copper in Fm-3m, cubic, cleavage along a (110) plane decorated with H interstitials, H areal density 2.77 nm⁻², i.e. 1 per 4 in-plane primitive cells, uncharged cell, interlayer spacing 1.26 Å at the cut; r²SCAN (remark: not checked against measurements); change in rigid work of separation per H atom relative to the pure crystal: -0.51 eV; σ_max of the rigid traction–separation curve: 21.5 GPa; peak traction change Δσ_max/σ_max,0 relative to the pure crystal: -5.0 %